DFT results

1. AgBiOSe (space group P4/nmm), -1.5% biaxial strain in the (110) plane: DFT-HSE06 lowest optical phonon frequency at Γ (imaginary shown as negative) 21.85 1/cm
2. Sc2Ba3S6 (space group No. 139): PET-OMat-S (machine-learned potential) lowest optical phonon frequency at Γ (imaginary shown as negative) 41.80 1/cm
3. LaGe2TaO8 (space group No. 119): DFT-r2SCAN lowest optical phonon frequency at Γ (imaginary shown as negative) 66.39 1/cm, Tr(κL)/3 at room temperature 3.703 W/mK, basal-plane (⊥ c) lattice thermal conductivity at room temperature 3.539 W/mK, directionally averaged lattice thermal conductivity at room temperature without isotope scattering 3.710 W/mK
4. PbGe2Si7 (space group No. 160): DFT-PBEsol (remark: metallic, and in good metals electrons carry most of the heat; the lattice part leaves out scattering by electrons, so may be too high) lowest optical phonon frequency at Γ (imaginary shown as negative) 36.32 1/cm, Tr(κL)/3 at room temperature 10.60 W/mK, basal-plane (⊥ c) lattice thermal conductivity at room temperature 14.95 W/mK, directionally averaged lattice thermal conductivity at room temperature without isotope scattering 11.59 W/mK
5. La4SnP (space group P4/mmm): PET-MAD-S 1.6 (machine-learned potential) lowest optical phonon frequency at Γ (imaginary shown as negative) -32.15 1/cm
6. NbTaO2Br4I2 (space group No. 8): SevenNet-0+D3(BJ) (machine-learned potential) lowest optical phonon frequency at Γ (imaginary shown as negative) -108.6 1/cm
7. Zn3Pd2 (space group No. 164): DFT-r2SCAN lowest optical phonon frequency at Γ (imaginary shown as negative) 98.92 1/cm
8. ZnNiHfMg (space group No. 216), in the unit cell of MgHfPtZn: DFT-PBEsol lowest optical phonon frequency at Γ (imaginary shown as negative) 92.28 1/cm
9. PbHgCl6 (space group No. 148), in the unit cell of HgSnCl6: DFT-PBEsol lowest optical phonon frequency at Γ (imaginary shown as negative) 37.77 1/cm
10. VBaN3 (space group No. 63), at 16 GPa: PET-MAD-S 1.6 (machine-learned potential) lowest optical phonon frequency at Γ (imaginary shown as negative) -124.5 1/cm
11. TiSnGe2Te2 (space group No. 99), +1.2% [001] uniaxial strain: DFT-HSE06 lowest optical phonon frequency at Γ (imaginary shown as negative) 29.57 1/cm
12. MoTiY2O8 (space group No. 82): DFT-r2SCAN lowest optical phonon frequency at Γ (imaginary shown as negative) 105.6 1/cm
13. Al3As2Sb (space group No. 119), +0.75% biaxial strain parallel to (110): DFT-r2SCAN lowest optical phonon frequency at Γ (imaginary shown as negative) 77.93 1/cm, Tr(κL)/3 at room temperature 47.34 W/mK, basal-plane (⊥ c) lattice thermal conductivity at room temperature 54.06 W/mK, directionally averaged lattice thermal conductivity at room temperature without isotope scattering 48.35 W/mK
14. TaMoCoPt (space group Pmmm): DFT-r2SCAN lowest optical phonon frequency at Γ (imaginary shown as negative) 123.3 1/cm
15. Zr3Ga (space group P63/mmc): DFT (LDA) lowest optical phonon frequency at Γ (imaginary shown as negative) 71.88 1/cm
16. AgAuZrMg (space group No. 216): EAM (force field) lowest optical phonon frequency at Γ (imaginary shown as negative) 100.9 1/cm
17. Ag2BaS2 (space group No. 141): DFT-PBEsol lowest optical phonon frequency at Γ (imaginary shown as negative) 17.43 1/cm, ε∞ (isotropic average) 6.302, polarization-averaged long-wavelength refractive index 2.510, birefringence n∥ − n⊥ relative to the optic axis 0.029
18. AlZr3C (space group No. 221): DFT (LDA) lowest optical phonon frequency at Γ (imaginary shown as negative) 178.6 1/cm
19. paramontroseite VO2 (space group Pnma), +1.8% shear strain between [001] and [100]: DFT-PBEsol lowest optical phonon frequency at Γ (imaginary shown as negative) 56.67 1/cm
20. InBNP (space group No. 160), at 10 GPa: DFT-PBEsol lowest optical phonon frequency at Γ (imaginary shown as negative) 133.6 1/cm, Tr(κL)/3 at room temperature 90.26 W/mK, basal-plane (⊥ c) lattice thermal conductivity at room temperature 106.1 W/mK, lattice thermal conductivity in the c direction at room temperature 58.59 W/mK, directionally averaged lattice thermal conductivity at room temperature without isotope scattering 92.30 W/mK
21. NbTaSc6O2 (space group No. 225): DFT-r2SCAN lowest optical phonon frequency at Γ (imaginary shown as negative) 57.02 1/cm
22. NbKO3 (space group No. 99): DFT-HSE06 (remark: doubtful: two programs disagree under PBEsol) lowest optical phonon frequency at Γ (imaginary shown as negative) -122.8 1/cm
23. SnCuLaS3 (space group No. 11), +1% biaxial strain parallel to (001): DFT-r2SCAN (remark: doubtful: it relaxed to a cell whose proportions differ from the given one's by over 8%) lowest optical phonon frequency at Γ (imaginary shown as negative) 48.67 1/cm, ε∞ (isotropic average) 7.279, polarization-averaged long-wavelength refractive index 2.698
24. BeBa2N2 (space group No. 139), -0.75% [100] uniaxial strain: PBEsol+D3(BJ) lowest optical phonon frequency at Γ (imaginary shown as negative) 58.58 1/cm
25. Al5As3Se3 (space group No. 25): DFT-PBEsol lowest optical phonon frequency at Γ (imaginary shown as negative) 45.40 1/cm
26. SnAu2MgCa (space group No. 119), in the unit cell of SrMgAu2Sn: HISS lowest optical phonon frequency at Γ (imaginary shown as negative) 47.61 1/cm
27. Cr3Sr2As2O2 (space group No. 119), -3% biaxial strain parallel to (001): DFT-PBEsol lowest optical phonon frequency at Γ (imaginary shown as negative) 63.43 1/cm
28. Cu2AgSbS4 (space group No. 121): DFT (LDA) lowest optical phonon frequency at Γ (imaginary shown as negative) 44.26 1/cm
29. EuSi2 (space group No. 191): DFT-r2SCAN (remark: not the ground state; doubtful: differences from other cells or methods may come from unequal k-meshes, smearings or other settings) lowest optical phonon frequency at Γ (imaginary shown as negative) 35.76 1/cm
30. infinite-layer SrCuO2 (space group P4/mmm), +2.25% shear strain between [110] and [001]: DFT-HSE06 lowest optical phonon frequency at Γ (imaginary shown as negative) 147.6 1/cm
31. Li3ScBi2 (space group P-3m1), on the lattice of Li3TbBi2: DFT-PBEsol lowest optical phonon frequency at Γ (imaginary shown as negative) 63.52 1/cm
32. La2Ge2Te (space group No. 166): DFT-HSE06 lowest optical phonon frequency at Γ (imaginary shown as negative) 87.41 1/cm